DFT results

ScAuZnAl (F-43m) by PET-OMAD-S (machine-learned potential) -> volume 16.5 Å³ per atom
Al2 Ga1 P3 (#44), at 8 GPa by PET-OMAD-S (machine-learned potential) -> volume 18.7 Å³ per atom
B2Al2P3Sb (R3m) by mBEEF -> DOS within ~0.2 eV of EF 0.164 states/eV per atom
Al1 Be1 Se4 Tl1 (#82) by r2SCAN meta-GGA (remark: without LO-TO splitting) -> highest phonon wavenumber at q = 0 (without LO–TO splitting) 472 cm-1